Calculated properties

Formula  Case  Functional  Remark  Result
OH-terminated amorphous Al2O3 (7.2 OH nm⁻²)  I atom (bonded to Hf, and to Al of the surface) of intact adsorbed HfI4, areal coverage of 0.90 per square nanometer  HSE06 ΔSCF on r²SCAN+rVV10 geometries  its lab check passed, but had no case like this; one small patch, and a learned potential made the glass; the surface is metastable, as it has a lower form; a bond of the surface opens  I 3d5/2 core-electron binding energy (CEBE) from the adsorbate-free substrate's vacuum level on a scale anchored to one measured line 624.00 eV
OH-terminated amorphous HfO2 (6.7 OH nm⁻²)  I atom (bonded to Hf of the surface; accepting an H bond from O) of reacted HI (split into I (on Hf) and H (on O)), areal coverage of 0.84 per square nanometer  r²SCAN ΔSCF on r²SCAN+rVV10 geometries  its lab check passed, but had no case like this; one small patch, and a learned potential made the glass; other products may be lower  I 3d5/2 core-electron binding energy (CEBE) from the adsorbate-free substrate's vacuum level on a scale anchored to one measured line 622.89 eV
α-cristobalite SiO2(101) with 4.9 Q³ silanols/nm²  I atom (in H2ISi; bonded to Si; accepting an H bond from O) of the adsorbed product of the step O-H* + SiH2I2 → O-SiH2I* + HI, areal coverage of 0.61 per square nanometer  r²SCAN ΔSCF on r²SCAN+rVV10 geometries  its lab check passed, but had no case like this; the product may have lower forms  I 3d5/2 core-electron binding energy (CEBE) from the adsorbate-free substrate's vacuum level on a scale anchored to one measured line 626.24 eV
Ru(0001) with a quarter monolayer of atomic oxygen adsorbed at hcp hollows in a (2×2) arrangement  I atom (in ISi; bonded to Si) of reacted SiI4 (split into ISi (on O and Ru) and 3 × I (on Ru)), areal coverage of 0.99 per square nanometer  RPBE ΔSCF on r²SCAN+rVV10 geometries  its lab check passed, but had no case like this; other products may be lower  BE(I 3d5/2) relative to the Fermi edge with single-line experimental calibration 619.54 eV